DFT results

hybrid DFT (HSE06) gives Cs3ZnH5 (I4/mcm) a theoretical band gap E_g of 3.6 eV.
DFT (r2SCAN) gives PbLaAuF8 (I-4) a mass density of 4.94 g/cc and a crystal binding energy relative to isolated atoms of 4.18 eV/atom.